Computed values

With r2SCAN, we obtain for the Ir-Ag-Cd-Al compound IrAgCd<sub>4</sub>Al<sub>2</sub> (space group R3m, #160) (on the lattice of IrAgCd4In2) a density of states within about 0.2 eV of the Fermi level of 0.318 states/eV per atom.
Calculations on ZrTi2N3 (space group P-3m1) with optB88-vdW yield a density of states within about 0.2 eV of the Fermi level of 0.385 states/eV per atom.
With revTPSS, we obtain for L10 AuAg (space group P4/mmm, #123) (+1% biaxial strain in the (100) plane) a density of states within about 0.2 eV of the Fermi level of 0.252 states/eV per atom and a mean Fermi velocity of 11.45 10⁵ m/s.
Calculations on ordered PtNiGe<sub>0.5</sub>Si<sub>1.5</sub> (space group Pm, #6) (+1.6% biaxial strain in the (100) plane) with SCAN yield a density of states within about 0.2 eV of the Fermi level of 0.353 states/eV per atom.